Calculated properties

- HfGa2-type TiAl2: TPSS density of states within about 0.4 eV of the Fermi energy 0.453 states/eV per atom
- orthorhombic SrLaVO4 (strontium lanthanum vanadium oxide) (Cmmm): BLYP density of states within about 0.4 eV of the Fermi energy 0.300 states/eV per atom, electron spin polarization in an energy window around E_F 85.86 %, maximum site-projected spin moment 1.672 μB
- W2Re2S5Te3 (P3m1): revTPSS density of states within about 0.4 eV of the Fermi energy 0.352 states/eV per atom
- cubic Mn3Se4 (manganese selenide) (Fd-3m), at the lattice parameters of Ni3Se4: DFT-PBEsol density of states within about 0.4 eV of the Fermi energy 0.863 states/eV per atom, electron spin polarization in an energy window around E_F -57.58 %, Hill shear modulus 19.15 GPa, Young's modulus E in the Hill approximation 53.98 GPa, elastic modulus C11 126.4 GPa, elastic modulus C12 85.33 GPa